{"formula": "Au3Ag2In2Sn3", "sg": "C2/m", "xc": "PET-OMat-S (machine-learned potential)", "shear modulus (Hill average) [GPa]": 6.43, "Young's modulus (Hill average) [GPa]": 18.54}
{"formula": "AlGaIn2N4", "sg": "Aem2", "xc": "PET-OMat-S (machine-learned potential)", "volume [Å³ per atom]": 13.4}
{"formula": "ordered Mg0.5Zn0.5Au3", "sg": "P4/mmm", "xc": "PET-OMAD-S (machine-learned potential)", "formation energy [eV per atom]": -0.27}
{"formula": "InAlSb2", "sg": "P3m1", "xc": "PET-OMat-S+D3(BJ) (machine-learned potential)", "elastic constant C44 [GPa]": 18.02, "Poisson's ratio (Hill average)": 0.305, "Vickers hardness (empirical estimate) [GPa]": 3.072, "longitudinal speed of sound in a polycrystal [km/s]": 3.811, "transverse speed of sound in a polycrystal [km/s]": 2.017, "elastic Debye temperature [K]": 211.4}
{"formula": "GeO6SiZr", "sg": "P2", "xc": "r2SCAN", "mean electron effective mass [electron masses]": 0.69}
{"formula": "MgO6Sn5", "sg": "P4mm", "case": "(001) biaxial strain, ε = +1.5%", "xc": "r2SCAN+D3(BJ)", "remark": "doubtful", "strain normal to the (001) plane [%]": -1.396}
{"formula": "ordered Ge0.2Si0.8C", "sg": "I-4", "xc": "revPBE+SOC", "remark": "doubtful: it includes the strain energy of another functional's geometry", "formation energy [eV per atom]": -0.13}
{"formula": "Ir3NiSi4", "sg": "R3", "xc": "LDA", "remark": "doubtful: it includes the strain energy of another functional's geometry", "formation energy [eV per atom]": -0.58}